ZrTaC₂ (C2/m, No. 12), (010) face, t_film = 6.4 Å by r²SCAN -> surface energy 3.4 J/m2
SrCa₅Se₆ (C2/m, No. 12), (010) face, t_film = 12.6 Å by r²SCAN+D3(BJ) -> surface energy 1.1 J/m2
Mg₅PdAg₄ (P4/mmm, No. 123), (110) face, t_film = 9.2 Å by HSE06 -> density of states within about 0.2 eV of the Fermi level 0.379 states/eV per atom
Co₄PdPt₄Ni₄ (I4/m, No. 87) by EAM (force field) -> volume 12 Å³/atom
Pt₇ZnSi₂ (I4/mmm, No. 139), (100) face, t_film = 3.9 Å by GGA-PBEsol -> surface energy 2.0 J/m2
In₂S₂Se (C2/c, No. 15), (001) face, t_film = 14.9 Å by HSE06 -> electron affinity 5.4 eV
BaZnTiSe₄ (P4/nbm, No. 125), (100) face, t_film = 12.2 Å by MACE-MPA-0 (machine-learned potential) -> surface energy 0.2 J/m2
Sr2MgSb2 (Cmc21), (100) surface, 4.7 Å film by HSE06 -> computed band gap 1.0 eV
1T-SiTe₂, Mn(Si), 1 of 9 replaced by LDA (remark: doubtful: it includes the strain energy of another functional's geometry) -> substitution energy -0.2 eV
PdAu₂Sn₂ (C2/c, No. 15), (001) face, t_film = 9.8 Å by r²SCAN (remark: doubtful) -> density of states within about 0.2 eV of the Fermi level 0.460 states/eV per atom
SrAuAs (I41md) by BEEF-vdW (remark: doubtful: it includes the strain energy of another functional's geometry) -> formation energy -0.8 eV/atom
Ba2SrPbO5 (P-42m) by MS1 -> volume 21 Å³/atom
Mg2Cd4S3Se3 (P3m1), neutral Se vacancy (next to 1 Cd and 3 Mg), 48-atom cell, from the pure elements by r²SCAN+rVV10 (remark: doubtful: it includes the strain energy of another functional's geometry) -> formation energy 3.9 eV
Pd8AuSn6 (R-3), (11-20) surface, 7.8 Å film by GGA-PBEsol -> density of states within about 0.2 eV of the Fermi level 0.522 states/eV per atom
MgHg2Te3 (Cmc21), (100) surface, 6.9 Å film by GGA-PBEsol -> ionization energy 5.5 eV
BaB6 (Pm-3m), Cl substituting for B, 8.33% Cl by LDA -> computed gap between filled and empty levels 0.000 eV
CdHg₄Se₃Te₂ (Imm2, No. 44) by r²SCAN -> volume 32 Å³/atom
In₂CrMnO₆ (P1, No. 1), V(O)⁰ (site 2 of 6), 30-atom simulation cell, with respect to the elemental phases by GGA-PBEsol -> formation energy 4.0 eV
Mn₄FeNi₁₅ (P4/mmm, No. 123) by GGA-PBEsol -> lattice constant a 3.504 Å, lattice constant c 17.50 Å
ThSi2-type YSi2 (I41/amd), Ag substituting for Si, 25% Ag by LDA -> density of states within about 0.4 eV of the Fermi level 0.350 states/eV per atom
Ca₂RuH₆ (Fm-3m, No. 225) by HSE06 -> volume 10 Å³/atom
Mg₃IrZn₈ (Cm, No. 8) by GGA-PBEsol -> density of states within about 0.4 eV of the Fermi level 0.224 states/eV per atom
Co₃TlInO₈ (Cm, No. 8) by LDA -> density of states within about 0.4 eV of the Fermi level 0.686 states/eV per atom, spin polarisation near the Fermi level -26.09 %
CsKSe (P4/nmm, No. 129) by HSE06 -> computed band gap 2.9 eV